First-principles data

uncovered (110) surface of TiO2 with the rutile structure, ordered monolayer of the phosphonic acid C11H25O3P (R-PO(OH)2 → RPO3H* + H*, R = undecyl, H* on a surface anion), molecules packed at 2.61 per nm², 1 to a cell
functional: optB88-vdW on rev-vdW-DF2 geometries
remark: not checked against measurements; sensitive to the slab's thickness
monolayer formation energy per molecule from the uncoated substrate and the vapor (negative values favorable): -3.89 eV